Calculated properties

* IGZO (P2/m, no. 10), oxygen-site phosphorus (P$_\text{O}$), ordered-cation cell, O site, neighbours 2 Ga + 2 Zn, d$_{avg}$ = 2.03 Å, M = 0 μB (q = +1), M = 1 μB (q = 0), metastable at q = +1: HISS + one-dimensional multiphonon theory with HSE06 coupling (remark: one charge is never the lowest (negative U); one vibration describes it poorly; from an extrapolated curve; other routes probably dominate; such values missed their lab check badly, and real capture can be far faster) σ$_n$(T = 300 K) for direct multiphonon capture of an electron at a defect of charge +1 9.3e-22 cm²
* reaction BH$_2$F(g) → BHF(g) + H(g): PBE0-D3(BJ)//ωB97X-D3(BJ) (remark: not checked against measurements) ΔE$_{diss}$(0 K) 4.27 eV
* single interstitial Ir atom in a-HfO$_2$, q = +2, midgap Fermi level, mean over the most stable site in each supercell: DD-PBE0 on r²SCAN geometries (remark: not checked against measurements; a learned potential made the glass; the glass settled further in some cells) solution energy relative to a free Ir atom -3.39 eV
* nickel disilicide (Fm-3m, no. 225), suspended 0.86 nm diameter [100]-oriented nanowire, wire stoichiometry Ni$_8$Si$_{16}$, 24 atoms in the 1D unit cell, temperature 300 K, axial current flow: RPBE on rescaled r²SCAN geometries (remark: not checked against measurements; run without spin, though it may be magnetic) G$_{ball}$ 6.16 G₀, ballistic conductance per unit cross-sectional area 0.795 ×10¹⁵ S/m², ballistic G/A as a fraction of the bulk value 1.40, conductivity relative to bulk at the same constant relaxation time 0.697
* IrAl (Pm-3m, no. 221), iridium monovacancy (V$_\text{Ir}$): DFT (PBEsol) (remark: the same calculation in r2SCAN missed its lab check on diffusion in compounds; pairs of vacancies form at almost no cost in this crystal) effective formation energy at 300 °C and exact stoichiometry 0.12 eV
* anatase cell of 8 TiO$_2$ units with Be occupying 1 of the Ti sites and 1 of the interstitial sites, most stable configuration found, fully relaxed cell, P1 symmetry, ideal anatase axes with a ≤ b: DFT-LDA (remark: the same calculation in r2SCAN+rVV10 missed its lab check; the cell is polar, so this may be a frozen ferroelectric's response) polar soft-mode frequency ω$_{SM}$ along a 224 1/cm, soft phonon frequency for polarization along b 233 1/cm, c-axis soft-mode frequency 372 1/cm, relative contribution of the soft mode to the lattice dielectric constant along a 0.13, soft-mode fraction of the ionic dielectric constant along b 0.14, c-axis soft-mode contribution normalized to the c-axis ionic dielectric constant 0.18
* gas-phase reaction CH2CHOH → CH2CO + H2: r²SCAN-D4//PBE0-D3(BJ) (remark: not checked against measurements) enthalpy of reaction at 298 K 65.5 kJ/mol
* amorphous In-Ga-Zn oxide (In:Ga:Zn = 2:1:1), O atom (bonded to 3 In and 1 Ga; 2.75 Å from the defect) at an O vacancy (charge 0; the missing O was bonded to 2 In, 1 Ga and 1 Zn; nearest metals Ga at 1.7 Å, In at 2.0 Å, In at 2.2 Å, Zn at 2.2 Å and Zn at 3.1 Å): r2SCAN meta-GGA (remark: not checked against measurements; a learned potential made the glass; it may ionize in a larger cell; with the core hole its sign may differ) O 1s binding energy shift without final-state effects, relative to the O average in the defect-free film 0.57 eV, ΔE$_B$(O 1s, initial state) with respect to the same site in the defect-free cell 0.17 eV
* aqueous cleavage of the Si-O bond of SiF3-OSi(CH3)3 (a cluster model of a silylated oxide or low-k film) by water, in neat water with 3 additional explicit waters, associative route: LC-ωPBE-D3(BJ)/SMD//B3LYP-D4 (remark: this method missed its lab check; a lower path may exist) Gibbs free energy of activation ΔG‡ at 25 °C for the greatest climb from the reactants or any previously reached minimum 69.9 kJ/mol, per-bond log10 TST rate (rate in s⁻¹) in water alone at T = 25 °C 0.6
* monoclinic hafnium oxide, carbon-hydrogen pair (C$_\text{O}$–H$_\text{i}$), O site surrounded by 4 Hf atoms averaging 2.20 Å away, m$_{tot}$(q = -2) = 1 μB, m$_{tot}$(q = -3) = 0 μB: DD-r²SCAN (remark: one charge is never the lowest (negative U); the pair isn't bound at some charges; the host also self-traps holes; such barriers missed their lab check, and real ones can be far lower) hole capture barrier from Marcus theory (initial charge state -3) 1.81 eV
* N vacancy near the heterointerface of Al$_{0.25}$Ga$_{0.75}$N grown pseudomorphically on GaN(0001), 6.2 Å inside GaN from its N-polar (000-1) interface with Al$_{0.25}$Ga$_{0.75}$N (interface 2), bonded to 4 Ga: HSE06 hybrid DFT (remark: one site in one model; this method missed its lab check) isotropic Ga-69 hyperfine coupling constant of the atom with the largest spin density, charge state 0 802.4 MHz
* the gas-phase ion-pair formation e⁻ + TiCl4(NCMe) → TiCl3(NCMe)⁺ + Cl⁻ + e⁻, NCMe: acetonitrile: PBE0-D3(BJ)//ωB97X-D3(BJ) (remark: not checked against measurements) thermochemical threshold at 0 K 6.63 eV
* Si$_{0.5}$Ge$_{0.5}$(100)-(2×1) with its dimer atoms each bearing one Cl, etch step (*Si)2GeCl2 + Cl2(g) → (*Si)GeCl3 + *SiCl (Cl2 breaking the Ge-Si back bond; once the site has reacted with 1 Cl2), initial bond lengths at one Ge site: Ge–Cl 2.14 and 2.24 Å, Ge–Si 2.37 and 2.46 Å, cell area 1.22 nm²: HSE06-D3(BJ)//r²SCAN+rVV10 with a CCSD(T) cluster correction (remark: r2SCAN+rVV10 missed its lab check on barriers; a lower path may exist; includes the strain of a crowded layer; one random arrangement of the alloy) activation energy from the adsorbed state 0.93 eV, transition state energy with respect to the separated reactants 0.72 eV, activation energy of the reverse reaction 3.10 eV, highest overall barrier between any state and a later state on the energy profile 0.93 eV
* HNMe2 adsorbed on a free monolayer of MoS2, intact molecule, surface coverage 0.72 nm^-2: rev-vdW-DF2//r²SCAN+rVV10 (remark: not checked against measurements) E$_{ads}$ (negative for stable adsorption) -0.39 eV
* the reaction NH2* → NH* + H* on Pt(111): rev-vdW-DF2 d(N–H) at the transition state for the bond being cleaved 1.42 Å, TS imaginary mode frequency with a frozen slab (absolute value) 1117 1/cm, net charge on the adsorbate at the saddle point (Bader partitioning) -0.26 e, ΔZPE‡ (forward) -0.19 eV
* loss of one H atom from adsorbed CH$_3$CH$_2$OH to the Rh(111) surface, leaving CH$_3$CHOH* and H*, at a CO precoverage of 9.9 per nm², cell cross-section 1.01 nm^2: rev-vdW-DF2 (remark: the barrier may be too high, as the path starts above the reactants' lowest state; the barrier may be too low, as DFT didn't follow the whole path) d(C–H) at the transition state for the bond being cleaved 1.67 Å, TS imaginary mode frequency with a frozen slab (absolute value) 277 1/cm, net charge on the adsorbate at the saddle point (Bader partitioning) 0.53 e, ΔZPE‡ (forward) -0.17 eV
* Ru(0001), with a quarter layer of O in hcp hollows (2×2), O atom (bonded to 3 Ru of the surface; one of 2 alike) of reacted RuO4 (split into O2Ru (on Ru) and 2 × O (on Ru)), coverage 0.99 per nm²: r²SCAN on r²SCAN+rVV10 geometries (remark: other products may be lower) ground-state Bader charge of O -0.77 e, QTAIM charge of O in the presence of the core hole, including the hole's charge -0.61 e, number of electrons gained by the adsorbate on core-hole formation from Bader analysis, which overestimates the charge transfer 0.88
* pristine C54 TiSi$_2$(001), C atom (bonded to 3 H and C; 2.7 Å above the adsorbate-free surface's top heavy atom) of intact adsorbed AlEt3, surface coverage 0.64 nm⁻²: RPBE ΔSCF on r²SCAN+rVV10 geometries (remark: not checked against measurements; the thin slab distorts; the surface is metastable, as it has a lower form) core-level C 1s binding-energy shift (relative to C bonded to 3 H and C in gaseous AlEt3, after adding the adsorbate-free surface's work function) -1.69 eV
* hexafluorobutadiene adsorbed on bare α-Al2O3(0001), intact molecule, surface coverage 0.73 nm^-2: r²SCAN+rVV10 (remark: not checked against measurements) E$_{ads}$ (negative for stable adsorption) -1.46 eV
* polar orthorhombic (Pca21) Hf$_{0.5}$Zr$_{0.5}$O$_2$ with Y on 6.25% of the cation sites and compensating vacancies on 1.56% of the O sites, (001)-oriented film, ε = +2% (biaxial), one Hf$_{15}$Zr$_{15}$Y$_2$O$_{63}$ special quasirandom structure, monodomain, x1 along the long cell axis, x3 along P referenced to fluorite: r²SCAN+rVV10 (remark: not checked against measurements) C$_{11}$ 260 GPa, C$_{22}$ 358 GPa, C$_{33}$ 346 GPa, C$_{23}$ 108 GPa, C$_{13}$ 77 GPa, C$_{12}$ 82 GPa
* gaseous GaH2(SMe), name: dihydrido(methanethiolato)gallium: binary-encounter-Bethe (BEB) theory on Hartree-Fock orbitals with an ωB97M-V threshold (remark: not checked against measurements) total electron ionization cross section at 10 eV 0.149 Å², total electron ionization cross section at 12 eV 0.756 Å², total electron ionization cross section at 15 eV 2.13 Å², total electron ionization cross section at 20 eV 4.57 Å², total electron ionization cross section at 30 eV 7.76 Å², total electron ionization cross section at 50 eV 10.1 Å²
* Cu* + AlH$_3$I* → CuH* + AlH$_2$I* on Al-terminated θ-CuAl$_2$(001): r²SCAN+rVV10//rev-vdW-DF2 (remark: this method puts whole depositions too far uphill; the surface itself rearranges) reaction energy at infinite separation of the adsorbed species 0.32 eV
* HiPr-amd adsorbed on Al/Ni-terminated NiAl(110), HiPr-amd: N,N'-diisopropylacetamidine: RPBE//rev-vdW-DF2 (remark: the same calculation in rev-vdW-DF2 missed its lab check) adsorption energy (negative values indicate binding) -0.05 eV, energy of formation from CH$_4$(g), NH$_3$(g) and H$_2$(g) 8.20 eV
* CCCCC dissociation into CCC and C2 on the Si-terminated (011) surface of IrSi (lattice axes b < a < c): optB88-vdW//rev-vdW-DF2 (remark: not checked against measurements) reaction energy at infinite separation of the adsorbed species 0.46 eV